DFT results

Compound; Symmetry; System; Method; Maximum atom-resolved spin moment [Bohr magnetons]
Na3Cl2I; P-3m1; S substituting for I, 1 in 4; DFT (PBE); 0.374